Computed values

Crystal  Case  Theory  Remark  Result
OH⁻ attack on the Si-O bond of SiH₃-OH in water  3 further explicit waters, etchant at 1 mol/L, associative path  r²SCAN-D4/SMD//B3LYP-D4  this method missed its lab check  Gibbs energy change ΔG for forming the prereaction complex from the separated reactants at 25 °C -17.0 kJ/mol; G(TS1) − G(separated reactants) for Si–O formation at 25 °C 36.0 kJ/mol; ΔG_IM relative to the sum of the isolated reactants (adduct intermediate, T = 25 °C) 12.4 kJ/mol; Gibbs free energy change ΔG on going from the separated reactants to the second TS (Si–O scission) at 25 °C 34.4 kJ/mol; ΔG of the product complex vs. separated reactants (25 °C) -19.7 kJ/mol
Si-H oxidation in Si(OSiH₃)₂(SiH₃)-H by H₂O₂ with NH₃ in water (Si native oxide cluster model)  3 further explicit waters, etchant at 1 mol/L, its parts already together, multistep oxidation  r²SCAN-D4/SMD//B3LYP-D4  this method missed its lab check  Gibbs energy change ΔG for forming the prereaction complex from the separated reactants at 25 °C 31.5 kJ/mol; ΔG_TS1 referenced to the separate reactants (Si–O bond making and H transfer, T = 25 °C) 31.8 kJ/mol; ΔG_IM relative to the sum of the isolated reactants (adduct intermediate, T = 25 °C) 15.7 kJ/mol; Gibbs free energy of TS2 (H–O formation, Si–H and O–O cleavage, H transfer) relative to the separated reactants at 25 °C 23.1 kJ/mol; ΔG of the product complex vs. separated reactants (25 °C) -438.5 kJ/mol